{"compound": "orthorhombic PtPdGe2", "space_group": "Pmn2_1, no. 31", "method": "MACE-MPA-0 (machine-learned potential)", "remark": "without LO-TO splitting", "highest Γ-point phonon frequency [cm⁻¹]": 216}
{"compound": "Nb2AsP", "space_group": "Imm2", "method": "PET-MAD-S 1.6 (machine-learned potential)", "remark": "without LO-TO splitting", "highest Γ-point phonon frequency [cm⁻¹]": 346}
{"compound": "orthorhombic MnFe3", "space_group": "Cmmm, no. 65", "method": "PET-OMat-S (machine-learned potential)", "remark": "without LO-TO splitting", "highest Γ-point phonon frequency [cm⁻¹]": 307}
{"compound": "tetragonal WGeSi", "space_group": "I4mm, no. 107", "method": "PET-OMAD-S (machine-learned potential)", "remark": "without LO-TO splitting", "highest Γ-point phonon frequency [cm⁻¹]": 357}
{"compound": "orthorhombic LiYAlSi2", "space_group": "Imm2, no. 44", "method": "PET-OMat-S (machine-learned potential)", "remark": "without LO-TO splitting", "highest Γ-point phonon frequency [cm⁻¹]": 382}
{"compound": "LuLa", "space_group": "P-6m2", "method": "PBEsol", "remark": "without LO-TO splitting", "highest Γ-point phonon frequency [cm⁻¹]": 86}
{"compound": "Mg5Cd", "space_group": "C2/m", "method": "PBE", "remark": "without LO-TO splitting", "highest Γ-point phonon frequency [cm⁻¹]": 254}
{"compound": "orthorhombic Ag2PAs2Br", "space_group": "Pmn2_1, no. 31", "method": "PET-OMat-S (machine-learned potential)", "remark": "without LO-TO splitting", "highest Γ-point phonon frequency [cm⁻¹]": 302}
{"compound": "orthorhombic Fe2RhCo", "space_group": "Cmcm, no. 63", "method": "MACE-MPA-0 (machine-learned potential)", "remark": "without LO-TO splitting", "highest Γ-point phonon frequency [cm⁻¹]": 275}
{"compound": "orthorhombic AgBiO2", "space_group": "Pmc2_1, no. 26", "method": "PBE", "remark": "without LO-TO splitting", "highest Γ-point phonon frequency [cm⁻¹]": 456}
{"compound": "orthorhombic Ga2AlAsSb2", "space_group": "Imm2, no. 44", "method": "PET-OMat-S+D3(BJ) (machine-learned potential)", "remark": "without LO-TO splitting", "highest Γ-point phonon frequency [cm⁻¹]": 342}
{"compound": "tetragonal GaAlTeO6", "space_group": "P-42_1m, no. 113", "method": "r2SCAN", "remark": "without LO-TO splitting", "highest Γ-point phonon frequency [cm⁻¹]": 816}
{"compound": "trigonal RuIrCo", "space_group": "P3m1, no. 156", "method": "MACE-MPA-0 (machine-learned potential)", "remark": "without LO-TO splitting", "highest Γ-point phonon frequency [cm⁻¹]": 217}
{"compound": "orthorhombic TiNbGe4", "space_group": "F222, no. 22", "method": "MACE-MPA-0 (machine-learned potential)", "remark": "without LO-TO splitting", "highest Γ-point phonon frequency [cm⁻¹]": 278}
{"compound": "orthorhombic CoPt2Ni", "space_group": "Pmmm, no. 47", "method": "PBE", "remark": "without LO-TO splitting", "highest Γ-point phonon frequency [cm⁻¹]": 224}
{"compound": "hexagonal RhCo", "space_group": "P-6m2, no. 187", "method": "PBEsol", "remark": "without LO-TO splitting", "highest Γ-point phonon frequency [cm⁻¹]": 281}
{"compound": "Zr3MoN4", "space_group": "P-6m2", "method": "MACE-MPA-0 (machine-learned potential)", "remark": "without LO-TO splitting", "highest Γ-point phonon frequency [cm⁻¹]": 551}
{"compound": "hexagonal ordered Hf0.5Ti0.5N", "space_group": "P-6m2, no. 187", "method": "PET-OMAD-S (machine-learned potential)", "remark": "without LO-TO splitting", "highest Γ-point phonon frequency [cm⁻¹]": 680}
{"compound": "rhombohedral ordered AlAs0.5Sb0.5", "space_group": "R3m, no. 160", "method": "PBEsol", "remark": "without LO-TO splitting", "highest Γ-point phonon frequency [cm⁻¹]": 356}
{"compound": "orthorhombic Cd2HgSTe2", "space_group": "Imm2, no. 44", "method": "PET-MAD-S 1.6+D3(BJ) (machine-learned potential)", "remark": "without LO-TO splitting", "highest Γ-point phonon frequency [cm⁻¹]": 236}
{"compound": "trigonal MnFeNi", "space_group": "P3m1, no. 156", "method": "MEAM (force field)", "remark": "without LO-TO splitting", "highest Γ-point phonon frequency [cm⁻¹]": 232}
{"compound": "ZrTi4N5", "space_group": "Immm", "method": "SevenNet-l3i5 (machine-learned potential)", "remark": "without LO-TO splitting", "highest Γ-point phonon frequency [cm⁻¹]": 576}
{"compound": "hexagonal ordered ScTa0.5Nb0.5N2", "space_group": "P-6m2, no. 187", "method": "PBE", "remark": "without LO-TO splitting", "highest Γ-point phonon frequency [cm⁻¹]": 668}